compound & space group & case & expt. & functional & calculated E_gap [eV] \\
\hline
rubidium gold oxide RbAuO2 & C2/c & - & - & r²SCANh & 3.04 \\
lithium magnesium oxide Li14MgO8 & F-43m & - & - & r²SCAN & 5.64 \\
cesium cadmium antimonide CsCdSb & P4/nmm & - & - & HSEsol & 0.00 \\
BO4Pa & I41/a & - & - & HSE & 3.90 \\
BeCs2O4Si & Cm & - & - & HSE & 5.05 \\
K3Ca2Y3Se8 & Pm & - & - & an optimally tuned hybrid with spin-orbit coupling & 2.87 \\
sodium beryllium nitride NaBeN & R-3m & - & - & r²SCAN+rVV10 & 0.00 \\
BeLi2O12P4 & C2221 & - & - & HSE & 7.30 \\
lithium germanide LiGe & I41/a & - & - & GGA-PBE & 0.00 \\
BaCa2O6 & P63/mcm & - & - & DD-r²SCANH with spin-orbit coupling & 5.65 \\
Pt3Se4Te2 & C2/m & - & - & r²SCAN & 0.27 \\
potassium thallium bromide KTlBr2 & Amm2 & - & - & HSE & 2.80 \\
beryllium chloride & I-43m & - & - & DD-RSH-CAM & 12.27 \\
rock-salt lanthanum antimonide & - & spin polarization neglected & LaSb (NaCl type, Fm-3m): band gap 0 eV (a metal, no gap) & r²SCAN & 0.00 \\
ArCl3CsZn & Cc & - & - & r²SCAN & 5.17 \\
chromium fluoride Cr3F7 & C2/m & - & - & r²SCAN+U & 1.96 \\
ZrTi4CoSb2 & I4/mcm & - & - & r²SCAN & 0.00 \\
barium orthotellurate & Fm-3m & - & - & HSE & 5.35 \\
Cs2HgThI6 & Fm-3m & - & - & HSEsol & 2.58 \\
yttrium tantalum nitride YTa2N2 & P-3m1 & - & - & r²SCAN & 0.00 \\
HgI2-type zinc chloride & - & - & - & HSE & 5.44 \\
calcium zinc oxysulfide & P63mc & - & band gap 3.7 eV (hexagonal) & HSE & 4.11 \\
intermetallic Cs2LiLaBi2 & Ibam & - & - & HSE & 1.24 \\
LiCaAlF6 & P312 & - & LiCaAlF6 (P-31c): optical gap 10.7 eV (optical absorption edge) & an optimally tuned hybrid & 13.96 \\